First-principles data

[DFT-r2SCAN] tetragonal Al4O12Sb2Sr in I4/m: atomic volume = 11.1 Å^3/atom
[DFT-r2SCAN] rhombohedral Al15HfTb4 in R-3m: atomic volume = 18.7 Å^3/atom
[DFT-r2SCAN] La4InSnO in Cmcm: atomic volume = 30.1 Å^3/atom
[DFT-r2SCAN] monoclinic AsP2SY4 in P2/m: atomic volume = 22.9 Å^3/atom